Calculated properties

HSE06-D3//r²SCAN+rVV10 gives NH3 adsorbed on the hydrogen-terminated Si0.5Ge0.5(100) surface with a (2×1) dimer reconstruction and a single H on each dimer atom (coverage 0.82 per nm², intact) (remark: not checked against measurements; one random arrangement of the alloy) a binding energy to the surface (negative if bound) of -0.28 eV.
ωB97X-D3(BJ) predicts that gaseous c-C4F8⁻ (doublet, anion of: octafluorocyclobutane) has a zero-point energy of 1.141 eV.